First-principles data

At the r2SCAN+SOC level, the point defect V(Ti) (q = 0) in MgTi2Pd4Zn (space group R-3m) (supercell of 32 atoms) shows a DOS within ~0.4 eV of EF of 0.762 states/eV per atom. At the GGA-PBEsol level, the (001) surface of YZr2Ga (space group Cmcm) (8.3 Å film) shows a DOS within ~0.2 eV of EF of 1.212 states/eV per atom.